DFT-LDA run on monoclinic Y3Zn4Al7 (No. 12), Hg substituting for Zn (9-fold site), sublattice concentration 1/12 (remark: doubtful: it includes the strain energy of another functional's geometry) finished: substitution energy = 0.0 eV
HSE06 hybrid DFT run on In5S8 (I-4m2), Al substituting for In (4-fold site), 1 in 10 finished: D(E) averaged from about 0.4 eV below to about 0.4 eV above EF = 0.596 states/eV per atom
DFT-LDA run on hexagonal Ni5Al(10-10) (No. 189), 11.2 Å thick layer finished: work function φ = 4.4 eV
PET-MAD-S 1.6+D3(BJ) (machine-learned potential) run on MgZrNi2Bi2 (Fdd2), Nb substituting for Zr, 1 in 4 finished: substitution energy = 1.9 eV
GGA-PBEsol run on monoclinic SrCa3Au2O4Cl2 (No. 6) finished: atomic volume = 19 Å3/atom
HSEsol run on HfPtS3Se, P substituting for Se in a sheet, 16.7% P (remark: doubtful) finished: ionization potential (IP) = 6.7 eV
GGA-PBEsol run on SrCa4S5 (C2/m), (100) surface, 17.5 Å film finished: EA = 3.0 eV
GGA-PBEsol run on monoclinic Fe2Co2Al7(010) (No. 12), 3.7 Å thick layer finished: work function φ = 4.2 eV
GFN1-xTB (tight binding) run on GeSi5 (Amm2), Sn substituting for Ge, 1 in 12 finished: computed largest eigenvalue gap in the neighborhood of the Fermi level = 0.352 eV, computed E_gap (HOMO-LUMO) = 0.352 eV
GGA-PBEsol run on orthorhombic CaFe2Si2 (No. 69) finished: lattice parameter a = 5.489 Å, lattice constant b = 5.490 Å, unit-cell edge length c = 9.850 Å, ρ_calc = 4.654 g/cm³, average nearest-neighbor distance = 2.416 Å, avg. distance from Ca to its 16 NNs = 3.087 Å
r2SCAN meta-GGA run on cubic NiAl7 (No. 225), neutral vacancy on the Ni sublattice, 64 atoms/cell (remark: doubtful) finished: D(E) averaged from about 0.4 eV below to about 0.4 eV above EF = 0.428 states/eV per atom
rVV10 run on orthorhombic Ga5AlSb6 (No. 25), In substituting for Ga (site 2 of 3), sublattice concentration 1/10 (remark: doubtful: it includes the strain energy of another functional's geometry) finished: substitution energy = 0.2 eV
PBEsol+DMFT run on PbNbO3 (Pm-3m), In substituting for Pb, 14.3% In finished: largest local d moment surviving at long times in the paramagnet = 0.173 μ_B, max. d-shell μ_inst = 1.477 μ_B
GGA-PBEsol run on rhombohedral GeSi7 (No. 160), neutral vacancy on the Ge sublattice (site 1 of 2), 48-atom cell, Ge-rich growth conditions finished: E_form = 3.1 eV
r2SCAN meta-GGA run on tetragonal PdCuZn2 (No. 123), Ag substituting for Pd, sublattice concentration 1/8 finished: D(E) averaged from about 0.4 eV below to about 0.4 eV above EF = 0.301 states/eV per atom
PBEsol0 run on rhombohedral Ga6Al2P5Sb3 (No. 160) finished: computed largest eigenvalue gap in the neighborhood of the Fermi level = 0.886 eV, computed E_gap (HOMO-LUMO) = 0.886 eV